Calculated properties

## the reaction (CH3)3CNH2* → (CH3)3CNH* + H* on Mo(110) precovered with 1.8 CH2CHCHCH2 per nm², 1.12 nm² cell
harmonic transition-state theory on r2SCAN+rVV10//rev-vdW-DF2 results
remark: the same calculation in rev-vdW-DF2 missed its lab check on clean surfaces' barriers; the layer has a lower arrangement that the search missed; any barrier to entering the layer is left out; may be too fast, as any rise to the separated fragments isn't counted
decadic logarithm of the reactive sticking coefficient at 300 °C in the absence of blocking by the layer: 0.0

## reaction AlCl3* → AlCl2* + Cl* on Al-terminated θ-CuAl2(001) precovered with 3.8 (Cp) per nm², cell cross-section 1.83 nm^2
harmonic transition-state theory on RPBE//rev-vdW-DF2 results
remark: the surface itself rearranges; the layer rearranges into a higher form than its reference, and a lower one may exist; the search may have missed a lower arrangement of the layer; any barrier to entering the layer is left out; only an estimate, as no saddle converged; may be too fast, as any rise to the separated fragments isn't counted
decadic logarithm of the reactive sticking coefficient at 300 °C in the absence of blocking by the layer: -20.2

## reaction Co(iPr-amd)2* → Co(CH3CH(CH3)NC(CH3)NC(CH3)CH3)(iPr-amd)* + H* on Co/Si-terminated CoSi(100) precovered with 5.1 Cl per nm², 1.56 nm² cell, iPr-amd: N,N'-diisopropylacetamidinate
harmonic transition-state theory on optB88-vdW//rev-vdW-DF2 results
remark: the same calculation in rev-vdW-DF2 missed its lab check on clean surfaces' barriers; any barrier to entering the layer is left out; may be too fast, as any rise to the separated fragments isn't counted
decadic logarithm of the reactive sticking coefficient at 300 °C in the absence of blocking by the layer: 0.0

## the reaction Rh(MeCp)(chd)* → Rh(cyclo[C(CH2)CHCHCHCH])(chd)* + H* on Rh(211) precovered with 11.2 H per nm², 1.78 nm² cell, chd: 1,3-cyclohexadiene
harmonic transition-state theory on RPBE//rev-vdW-DF2 results
remark: the saddle has no imaginary mode on a rigid slab; may be too fast, as any rise to the separated fragments isn't counted
decadic logarithm of the reactive sticking coefficient at 300 °C in the absence of blocking by the layer: -21.4

## adsorbed NH3 → adsorbed NH2 + adsorbed H on Ru(0001) bearing 1.9 Me-amd ligands per nm², 1.59 nm² cell, Me-amd: N,N'-dimethylacetamidinate
harmonic transition-state theory on RPBE//rev-vdW-DF2 results
remark: any barrier to entering the layer is left out
decadic logarithm of the reactive sticking coefficient at 300 °C in the absence of blocking by the layer: -10.8

## the reaction SiH3N(CH3)2* → SiH2N(CH3)2* + H* on Si-terminated C54-TiSi2(111) precovered with 10.3 Cl per nm², 1.36 nm² cell
harmonic transition-state theory on RPBE//rev-vdW-DF2 results
remark: the layer has a lower arrangement that the search missed; the surface itself rearranges; counts from the reactant's rearranged layer; the top may be too high, as its layer is in a higher form than the reactant's; may include a further rebuilding of the surface; may be too fast, as any rise to the separated fragments isn't counted
decadic logarithm of the reactive sticking coefficient at 300 °C in the absence of blocking by the layer: -28.2

## reaction TiF4* → TiF3* + F* on Al-terminated γ-TiAl(110) precovered with 8.8 CH3 per nm², cell cross-section 1.37 nm^2
harmonic transition-state theory on RPBE//rev-vdW-DF2 results
remark: the layer has a lower arrangement that the search missed; the barrier may be too high, as the path starts above the reactants' lowest state; the surface itself rearranges; the layer rearranges into a higher form than its reference, and a lower one may exist; the search may have missed a lower arrangement of the layer; may include a further rebuilding of the surface; the layer is metastable; any barrier to entering the layer is left out; may be too fast, as any rise to the separated fragments isn't counted
decadic logarithm of the reactive sticking coefficient at 300 °C in the absence of blocking by the layer: -21.5

## the reaction MoH2Cp2* → MoH2(cyclo[CCHCHCHCH])(Cp)* + H* on Si-terminated tetragonal MoSi2(112) precovered with 4.8 I per nm², 1.65 nm² cell
harmonic transition-state theory on RPBE//rev-vdW-DF2 results
remark: the surface itself rearranges; the layer rearranges into a higher form than its reference, and a lower one may exist; any barrier to entering the layer is left out; may be too fast, as any rise to the separated fragments isn't counted
decadic logarithm of the reactive sticking coefficient at 300 °C in the absence of blocking by the layer: -32.0

## reaction CoCp(CO)2* → Co(cyclo[CCHCHCHCH])(CO)2* + H* on Si-terminated CoSi2(111) precovered with 6.1 Co per nm², cell cross-section 1.49 nm^2
harmonic transition-state theory on RPBE//rev-vdW-DF2 results
remark: may be too fast, as any rise to the separated fragments isn't counted
reactive sticking coefficient at 300 °C (log10): 0.0

## the reaction Ir(MeCp)(cod)* → Ir(cyclo[C(CH2)CHCHCHCH])(cod)* + H* on Ir(211) precovered with 7.7 O per nm², 1.82 nm² cell, cod: 1,5-cyclooctadiene
harmonic transition-state theory on rev-vdW-DF2 results
remark: this method missed its lab check on clean surfaces' barriers; may be too fast, as any rise to the separated fragments isn't counted
decadic logarithm of the reactive sticking coefficient at 300 °C in the absence of blocking by the layer: 0.0

## reaction Ni(tmeda)Cl2* → Ni(CH3N(CH2)CH2CH2N(CH3)CH3)Cl2* + H* on Ni/Si-terminated NiSi(111) precovered with 7.8 Ni per nm², 1.54 nm² cell, tmeda: tetramethylethylenediamine
harmonic transition-state theory on r2SCAN+rVV10//rev-vdW-DF2 results
remark: the same calculation in rev-vdW-DF2 missed its lab check on clean surfaces' barriers; may be too fast, as any rise to the separated fragments isn't counted; may be bound too weakly, as this method favours another spin
reactive sticking coefficient at 300 °C (log10): 0.0

## reaction Ru(Me-amd)2(CO)2* → Ru(Me-amd)2(CO)* + CO* on Al-terminated RuAl(100) precovered with 2.5 CH3 per nm², 1.61 nm² cell, Me-amd: N,N'-dimethylacetamidinate
harmonic transition-state theory on optB88-vdW//rev-vdW-DF2 results
remark: the same calculation in rev-vdW-DF2 missed its lab check on clean surfaces' barriers; the barrier may be far too high, as the path may not begin at the reactant's lowest pose; the saddle has no imaginary mode on a rigid slab; any barrier to entering the layer is left out; DFT didn't follow the whole path; may be too fast, as any rise to the separated fragments isn't counted
decadic logarithm of the reactive sticking coefficient at 300 °C in the absence of blocking by the layer: 0.0

## SiCl2(a) → SiCl(a) + Cl(a) on Si-terminated Mo3Si(110) predosed to a coverage of 8.9 C atoms/nm², cell cross-section 1.35 nm^2
harmonic transition-state theory on RPBE//rev-vdW-DF2 results
remark: the saddle has no imaginary mode on a rigid slab; the surface itself rearranges; may include a further rebuilding of the surface; any barrier to entering the layer is left out
decadic logarithm of the reactive sticking coefficient at 300 °C in the absence of blocking by the layer: 0.0

## the reaction Ni(Me-amd)2* → Ni(Me-amd)* + Me-amd* on Al/Ni-terminated NiAl(110) precovered with 12.2 Al per nm², 1.64 nm² cell, Me-amd: N,N'-dimethylacetamidinate
harmonic transition-state theory on RPBE//rev-vdW-DF2 results
remark: the barrier may be far too high, as the top wasn't joined to the reactant; no saddle, as the path falls straight to the products; may be too fast, as any rise to the separated fragments isn't counted; further bonds break past the saddle
reactive sticking coefficient at 300 °C (log10): 0.0